First-principles data

[r2SCAN+rVV10] calcium and tungsten co-doped Hf0.5Zr0.5O2, monoclinic P21/c polymorph, 3.12% and 3.12% of cation sites respectively, cell and ions relaxed to zero stress, single Hf15Zr15CaWO64 SQS cell: average effective coordination number of Ca = 6.8, average length of bonds to Ca = 2.285 Å, average effective coordination number of Hf = 6.7, average length of bonds to Hf = 2.127 Å, average effective coordination number of Zr = 6.7, average length of bonds to Zr = 2.138 Å
[r2SCAN+rVV10] perovskite CaTiO3 with 2 Ca replaced by Bi and 2 Ti by Sc in a supercell of 8 formula units, single stress-free SQS cell, P1 (remark: not checked against measurements): effective CN of Ca atoms = 7.1, maximum atomic displacement of Ca relative to its ideal position = 0.30 Å, mean Ti–X distance (X = bonded atom) = 1.952 Å, smallest nearest-neighbor distance around Ti = 1.874 Å, effective CN of Ti atoms = 5.7, maximum atomic displacement of Ti relative to its ideal position = 0.17 Å